Calculated properties

* strontium calcium oxide (SrCaO2) (P4/mmm, no. 123): OFR2 mixing energy relative to SrO and CaO in the Fm-3m structure 52.79 meV per atom